Simulation summary

zinc-blende AlAs (F-43m), interstitial H next to interstitial H, charge 0, nearly D2d symmetry, local vibrational mode: the highest of 3, mainly a stretch of H-H by HSE06 at r2SCAN's lattice => harmonic vibrational frequency (64-site supercell, single k-point) 3983 cm-1
adsorbate-free Mo (110) facet, Si atom (bonded to 2 F, and to 3 Mo of the surface) of intact adsorbed SiF2, adsorbed at an areal density of 0.89/nm² by RPBE ΔSCF on r2SCAN+rVV10 geometries (remark: not checked against measurements) => work-function-corrected Si 2p3/2 binding energy shift vs. Si with 2 bonded F neighbours in SiF$_{2}$ vapour (Φ of the adsorbate-free surface added) -5.13 eV